Calculated properties

Bi2Lu3O6Sb [C2/m] / r²SCAN+D3(BJ)-ATM (remark: doubtful) / electronic DOS in a window of about ±0.4 eV centered on the Fermi energy 0.173 states/eV per atom
ordered Co2Si0.5Ge0.5 [P4/mmm] / r²SCAN-L / electronic DOS in a window of about ±0.4 eV centered on the Fermi energy 1.518 states/eV per atom
AgAlAuY [Imm2] / vdW-DF-C09 / electronic DOS in a window of about ±0.4 eV centered on the Fermi energy 0.395 states/eV per atom
Al2Co5In [I4/mmm] / PBEsol / electronic DOS in a window of about ±0.4 eV centered on the Fermi energy 0.976 states/eV per atom / spin polarisation of the electronic states near the Fermi level -40.36 % / Hill-averaged shear modulus GH 66.85 GPa / Hill-averaged Young's modulus 178.3 GPa / highest Gamma-point phonon wavenumber of the calculated cell 358.6 cm-1 / maximum atom-resolved spin moment 1.813 μ_B